First-principles data

compound & symmetry & case & theory & remark & result \\
\hline
WN (tungsten mononitride) & Pm$\bar{3}$m, cubic & N-site Zn & PBEsol on r²SCAN geometries & not checked against measurements & solution energy of Zn relative to bulk Zn and N$_{2}$ 3.42 eV \\
amorphous phase of TiO$_{2}$ & - & one Ar atom, at one cell's lowest site, centred 2.5 Å from the nearest atom of the undisturbed glass, closest contact Ar to O 2.78 Å & r²SCAN+rVV10 & not checked against measurements; a learned potential made the glass & solution energy (relative to the free gas, negative if bound) 0.38 eV; zero-point vibrational energy (ZPVE) correction to the solution energy 0.03 eV \\
a-C:H (36 at.% H, C$_{96}$H$_{54}$) & - & one HCl molecule, at one cell's lowest site, centred 2.66 Å from the nearest atom of the undisturbed glass, closest contact H to C 1.99 Å & rev-vdW-DF2 on r²SCAN+rVV10 geometries & not checked against measurements; the glass is a bond-switching model; for the intact gas, which may also react with the glass & solution energy (relative to the free gas, negative if bound) -0.59 eV \\
extra Rh atom in FSG dielectric (SiOF) (7% F) & - & charge +2, Fermi level at mid-gap, mean over cells' lowest sites & r2SCAN & not checked against measurements; the glass is a bond-switching model & dissolution energy relative to bulk Rh 6.41 eV; incorporation energy relative to an isolated Rh atom 1.00 eV \\
interstitial Zn solute atom in organically modified silicate glass (SiCOH) with two methyl groups to every three Si & - & charge +2, Fermi level at mid-gap, mean over cells' lowest sites & r²SCAN+rVV10 on r²SCAN geometries & not checked against measurements; the glass is a bond-switching model & dissolution energy relative to bulk Zn 3.36 eV; incorporation energy relative to an isolated Zn atom 1.68 eV \\
Si$_{40}$C$_{44}$H$_{60}$ model of a-SiC:H at 42 at% H & - & one HCl molecule, at one cell's lowest site, centred 2.44 Å from the nearest atom of the undisturbed glass, closest contact H to H 1.39 Å & rev-vdW-DF2 on r²SCAN+rVV10 geometries & not checked against measurements; the glass is a bond-switching model; for the intact gas, which may also react with the glass & solution energy (relative to the free gas, negative if bound) -0.28 eV \\
TiC (titanium monocarbide) & Fm$\bar{3}$m, cubic & C-site Ag, rich limits set by the pure elements or spontaneous vacancies, ignoring other compounds & RPBE on r²SCAN geometries & not checked against measurements & solution energy of Ag under Ti-rich conditions, relative to bulk Ag 4.46 eV; solution energy of Ag under C-rich conditions, relative to bulk Ag 4.96 eV \\
amorphous phase of Si$_{4}$O$_{5}$N$_{2}$ & - & one Cl2 molecule, at one cell's lowest site, centred 2.89 Å from the nearest atom of the undisturbed glass, closest contact Cl to O 3.02 Å & rev-vdW-DF2 on r²SCAN+rVV10 geometries & not checked against measurements; a learned potential made the glass; for the intact gas, which may also react with the glass & solution energy (relative to the free gas, negative if bound) -0.43 eV \\